Computed values

monoclinic Cu2GeSeTe2 (Cm), Mg atom occupying a Cu lattice site (MgCu), 1 in 12; DFT-r2SCAN; length of lattice vector a 7.124 Å; cell parameter along the b axis 12.46 Å; c lattice constant 6.907 Å; mean distance between the dopant and its 4 nearest neighbours 2.727 Å; ΔV_atom/V_atom 2.023 %
monoclinic GdH2O2Cl (P2_1/m), Hf atom occupying a Gd lattice site (HfGd), 1 in 4; DFT-PBEsol; total spin moment ms of the cell 20 μB; largest local spin magnetic moment μ_spin 6.705 μB
orthorhombic Ga2ScN3(110) surface (Cmc2_1), 9.7 Å film; DFT-HSE06; theoretical minimum vertical band gap 3.333 eV
Nb3CoC4 (Pm-3m); DFT-r2SCAN; atomic volume 11 A^3/atom
tetragonal Rb2AsOF5 (I4mm); r²SCAN+D3(BJ); ΔEf -2.6 eV per atom
orthorhombic Pt2MoSiGe2(010) surface (Pmc2_1), 9.3 Å film; HISS (remark: doubtful: it includes the strain energy of another functional's geometry); E_surf 2.8 J/m^2
orthorhombic Ir2Si(010) surface (Pnma), 4.0 Å film; DFT-r2SCAN; density of states within about 0.2 eV of the Fermi energy 0.942 states/eV per atom
cubic PtScRa2O6 (Fm-3m); DFT-HSE06 (remark: doubtful: the cells may be in different spin or electronic states, so their differences needn't come from the stated change); density of states within about 0.4 eV of the Fermi energy 0.524 states/eV per atom
C15 Cr2Nb; r²SCAN+SOC; density of states within about 0.4 eV of the Fermi energy 1.020 states/eV per atom
AcFBrI (R3m), sheet, 2 layers; HSEsol; theoretical minimum vertical band gap 4.432 eV; directionally averaged hole effective mass (harmonic mean) 0.684 m_e
tetragonal Bi2CuY(100) surface (P4/nmm), 4.5 Å film; BLYP; electron affinity 3.5 eV
Nb6Ru7 (R-3m), (10-11) surface, 4.4 Å film; r²SCAN+SOC; density of states within about 0.2 eV of the Fermi energy 0.985 states/eV per atom